Calculated properties

TiNiPd3 (No. 12) was studied in DFT (r2SCAN), where its magnitude of e²qQ/h at the Ni site equals 12.2 MHz and its highest Ni NQR frequency equals 6.34 MHz.
Within DFT (r2SCAN), HfTiSbAs (No. 187) is found to have a magnitude of e²qQ/h at the Ti site of 8.88 MHz, a highest Ti NQR frequency of 1.90 MHz, an As-site Vzz of 2.23 ×10²¹ V/m², an asymmetry parameter η of the As EFG tensor of 0.00, a magnitude of e²qQ/h at the As site of 16.8 MHz and a highest As NQR frequency of 8.39 MHz.
Within r²SCAN+U, cesium hexabromouranate(IV) (No. 225) is found to have a magnitude of e²qQ/h at the Br site of 42.3 MHz and a highest Br NQR frequency of 21.2 MHz.
Within DFT (r2SCAN), TaNbNi (Ima2) is found to have a magnitude of e²qQ/h at the Nb site of 31.9 MHz, a highest Nb NQR frequency of 5.14 MHz, a Ni-site Vzz of 2.59 ×10²¹ V/m², an asymmetry parameter η of the Ni EFG tensor of 0.02, a magnitude of e²qQ/h at the Ni site of 10.1 MHz and a highest Ni NQR frequency of 5.07 MHz.
Within DFT (r2SCAN), V4Mo3Ru (No. 123) is found to have a magnitude of e²qQ/h at the Ru site of 3.99 MHz and a highest Ru NQR frequency of 1.20 MHz.
Within r²SCAN+rVV10, Ba2Ag3ZnBi4 (No. 115) is found to have a magnitude of e²qQ/h at the Zn site of 2.71 MHz and a highest Zn NQR frequency of 0.814 MHz.
Within DFT (r2SCAN), ScTaRu (No. 139) is found to have a magnitude of e²qQ/h at the Ta site of 353 MHz, a highest Ta NQR frequency of 75.7 MHz, a Ru-site Vzz of -0.93 ×10²¹ V/m², an asymmetry parameter η of the Ru EFG tensor of 0.00, a magnitude of e²qQ/h at the Ru site of 10.4 MHz and a highest Ru NQR frequency of 3.12 MHz.
Within DFT (r2SCAN), Pd3CuGe2 (No. 72) is found to have a magnitude of e²qQ/h at the Ge site of 26.6 MHz and a highest Ge NQR frequency of 4.21 MHz.
Within DFT (r2SCAN), Ti2NbAl5 (No. 139) is found to have a magnitude of e²qQ/h at the Nb site of 23.3 MHz and a highest Nb NQR frequency of 3.88 MHz.
Within r²SCAN+rVV10, C15H11BrO (No. 2) is found to have a magnitude of e²qQ/h at the Br site of 547 MHz and a highest Br NQR frequency of 274 MHz.
CsRb2CeCl6 (No. 14) was studied in r²SCAN+U, where its magnitude of e²qQ/h at the Rb site equals 9.09 MHz and its highest Rb NQR frequency equals 4.80 MHz.
Within r²SCAN+rVV10, In2CrZr2Se6 (No. 12) is found to have a magnitude of e²qQ/h at the Cr site of 18.6 MHz, a highest Cr NQR frequency of 9.42 MHz, a Zr-site Vzz of -1.62 ×10²¹ V/m², an asymmetry parameter η of the Zr EFG tensor of 0.97, a magnitude of e²qQ/h at the Zr site of 6.90 MHz and a highest Zr NQR frequency of 1.83 MHz.